DFT results

Crystal, Space group, Method, Result
Al1 Cu1, P6/mmm, HSE06, density of electronic states g(E) within roughly 0.2 eV on either side of the Fermi level 0.254 states/eV per atom
Hf1 Pt2 Se5 Te1, P3m1, vdW-DF3-opt2, cell volume per atom 23.1 Å³/atom
Al2 Ga1 N3, P3m1, PET-OMat-S (machine-learned potential), cell volume per atom 11.0 Å³/atom
Na3 S1 Se3 Ta1, Cm, HSE06, K_0 21 GPa